Calculations on Cs2PbF2I4 (space group No. 139) with HSE06 yield a computed smallest direct gap of 1.305 eV.